First-principles data

According to HSE, wurtzite AlN with Fe on 16.7% of the cation sites (stress-free, one quasi-random Al40Fe8N48 cell) (remark: an electronic state is unsure) has a piezoelectrically stiffened longitudinal sound velocity along the c axis of 10.24 km/s.
According to transition-state theory on HSE06-D3(BJ)//r2SCAN+rVV10, the reaction MoCl5 → MoCl4* + Cl* at a full inhibitor layer of (dimethylamino)trimethylsilane (bound by SiMe3(NMe2) + H* → SiC3H9* + C2H7N; 2.5 per nm²), less one molecule per cell, on a-HfO2 with an OH site density of 6.7 sites/nm² (1.19 nm² surface unit cell, gas-phase pressure of 10 Pa) (remark: not checked against measurements; its electronic state is in doubt; one patch of a glass that a learned potential made; with estimated vibrations) has a log10[k(400 °C)/s⁻¹] for the adsorbed precursor state reacting of -2.6.